amorphous InGaZnO<sub>4</sub> surface with an OH density of 6.9 nm⁻², tricarbonyl(trimethylenemethane)ruthenium adsorbed, surface cell area 1.16 nm², p = 10 Pa | transition-state theory on rev-vdW-DF2//r2SCAN+rVV10 (remark: not checked against measurements; one patch of a glass that a learned potential made; the slab has a lower form) | log10 of the equilibrium fractional coverage by the intact molecule, ignoring reactions (250 °C): -7.2
the reaction CH3OH* → CH3* + OH* on Si-terminated tetragonal WSi2(112) | r2SCAN+rVV10//rev-vdW-DF2 (remark: not checked against measurements) | reaction energy (each species adsorbed separately): -2.47 eV
aqueous Si-O scission with HF<sub>2</sub>⁻ as the etching species (Si(OH)<sub>3</sub>-OSiH<sub>3</sub> cluster for SiO<sub>2</sub>), no further explicit waters, etchant at 1 mol/L, associative path | LC-ωPBE-D3(BJ)/SMD//B3LYP-D4 (remark: this method missed its lab check; with so few waters the separated reactants lie too high, so the etchant seems too reactive) | Gibbs energy barrier at 25 °C (largest rise from the reactants or any minimum reached first): 39.3 kJ/mol | log10 of the Eyring rate per bond in s⁻¹ (25 °C, 1 mol/L of etchant): 5.9
amorphous Al<sub>2</sub>O<sub>3</sub> with OH (rearranged, 5.4 HCl adsorbed per nm²), removal of one surface atom as AlCl3(g), 1.11 nm^2 surface supercell | r2SCAN+rVV10 (remark: not checked against measurements; a rebuilt layer, which a real surface needn't reach; an upper bound; one patch of a glass that a learned potential made) | removal energy (at the easiest site found, with any ligands taken from the surface): 3.09 eV